Calculated properties

Within r²SCAN, a Zn atom (with a share of the trapped electrons; neighbours O at 1.94, 1.96 and 2.09 Å; nearest metal In at 2.66 Å; 1.96 Å from the defect) at an O vacancy (charge 0; the missing O was bonded to 1 In, 2 Ga and 1 Zn; nearest metals In at 1.6 Å, Zn at 2.0 Å, Ga at 2.3 Å, Ga at 2.5 Å and Ga at 2.8 Å) in amorphous InGaZnO4 (remark: not checked against measurements; a learned potential made the glass; with the core hole its sign may differ) is found to have an initial-state Zn 1s binding-energy shift (relative to its element's mean in the defect-free film) of 0.56 eV and an initial-state Zn 1s binding-energy shift (relative to the same atom without the defect) of 0.59 eV.